DFT results

compound & system & functional & Bader partial charge on the reacting Ti atom in the transition-state structure [e] & Bader partial charge on the reacting Mo atom in the transition-state structure [e] & Bader partial charge on the reacting Cl atom in the transition-state structure [e] \\
\hline
bare TiN(100) & reaction MoCl5 → MoCl4* + Cl* at a full inhibitor layer of diethyl disulfide (bound by Et2S2 → 2 C2H5S*; 2.8 per nm²), 1.78 nm² cell & r2SCAN+rVV10 & 1.98 & 1.70 & -0.62 \\